- amorphous HfO$_{2}$ surface with an OH density of 6.7 nm⁻², reaction [C2H2N3]* + HfCp(NMe2)3 → NMe2* + [C2H2N3]Hf(C5H5)(NMe2)2* (HfCp(NMe2)3 = (cyclopentadienyl)tris(dimethylamido)hafnium) at a full inhibitor layer of 1,2,4-triazole (bound by triazole + OH* → C2H2N3* + H2O; 4.2 per nm²), 1.19 nm² surface unit cell: HSE06-D3(BJ)//r²SCAN+rVV10 (remark: not checked against measurements; one patch of a glass that a learned potential made) ΔE$_{rxn}$ (separated reactants → adsorbed products) -0.57 eV
- bare (100) face of TiN, reaction C5H9O2* + H2 → tBuCOOH + H* at a full inhibitor layer of pivalic acid (bound by tBuCOOH → C5H9O2* + ½ H2; 3.9 per nm²), 1.78 nm² surface unit cell: r²SCAN+rVV10 (remark: the reference surface relaxed to a lower form) d$_{TS}$(H–O) of the bond formed in the reaction 1.00 Å, H-H distance at the transition state, for a bond that the reaction breaks 1.66 Å, shorter of the two scissile oxygen–titanium bond distances at the transition state 2.25 Å, longer of the two scissile O–Ti bond lengths in the TS geometry 3.65 Å, lower bound on the imaginary frequency of the transition state 396 1/cm, ZPE contribution to the energy of the transition state measured from the separated reactants 0.18 eV
- W(110), with half a layer of O in threefold hollows (2×1), reaction Ru(EtCp)2 → C14H17Ru* + H* (by C-H scission, on the surface's metal atoms; Ru(EtCp)2 = bis(ethylcyclopentadienyl)ruthenium) at a full inhibitor layer of (dimethylamino)trimethylsilane (bound by SiMe3(NMe2) → SiC3H9* + C2H6N*; 1.2 per nm²), 1.70 nm² cell: r²SCAN+rVV10 (remark: not checked against measurements) transition-state level, with the zero of energy at the separated reactants 0.36 eV, activation barrier from the adsorbed state 1.45 eV, ΔE$_{TS}$, inhibited minus uninhibited surface, each at its best site 0.85 eV, ΔE$_{rxn}$ (separated reactants → adsorbed products) -0.45 eV
- bare Ru(0001), bis(1-dimethylamino-2-propoxo)copper adsorbed, 1.57 nm² cell, gas at 10 Pa: transition-state theory on rev-vdW-DF2//r²SCAN+rVV10 (remark: this method missed its lab check on desorption; the adsorbed molecule has a nearly broken bond) base-10 logarithm of the equilibrium fractional coverage of the intact adsorbate at 250 °C, without reactions 0.0
- amorphous SiO$_{2}$ with an OH density of 4.1 per nm², holding the product of O-H* + WCl$_{5}$ → O-WCl$_{4}$* + HCl, H2 adsorbed, lateral cell area 1.45 nm², under 10 Pa of gas: transition-state theory on r²SCAN+rVV10 (remark: not checked against measurements; one patch of a glass that a learned potential made; the precursor's own reaction is doubtful; the slab has a lower form) base-10 logarithm of the equilibrium fractional coverage of the intact adsorbate at 250 °C, without reactions -7.5